Calculated properties

formula & system & theory & remark & log10 of the barrier-crossing rate in s⁻¹ per vacant site from the gas phase at 400 °C and 1 Torr & log10 of the barrier-crossing rate in s⁻¹ per vacant site from the gas phase at 600 °C and 1 Torr & log10 of the barrier-crossing rate in s⁻¹ per vacant site from the gas phase at 800 °C and 1 Torr & log10 of the barrier-crossing rate in s⁻¹ per vacant site from the gas phase at 1000 °C and 1 Torr & log_10 k(400 °C) for barrier crossing by the adsorbed reactant (k in s⁻¹) & log_10 k(600 °C) for barrier crossing by the adsorbed reactant (k in s⁻¹) \\
\hline
Si(001) 2x1 (rest of the surface covered with Cl) & reaction GeH3SiH3(g) → GeH3* + SiH3* (dissociative adsorption) at the two atoms of one dimer (bare Si and bare Si), 2.36 nm² cell & transition-state theory on r2SCAN+rVV10 & this method missed its lab check on barriers; a lower path may exist & 0.4 & 0.8 & 1.1 & 1.3 & 6.1 & 7.6 \\